At the r2SCAN on HSE06 geometries level, a beryllium-for-aluminum substitution paired with a hafnium-for-aluminum substitution in w-AlN (charge -1, spin 1/2, about C1 symmetry, nucleus: N with 4 Al at 1.87 to 1.90 Å, 3.5 Å from the atom with the most spin) (remark: in a test radical the isotropic part was over 25% off the all-electron value) shows an isotropic ¹⁴N hyperfine coupling a of 21.9 MHz and an axial ¹⁴N hyperfine coupling b (A∥ = a + 2b) of 1.41 MHz.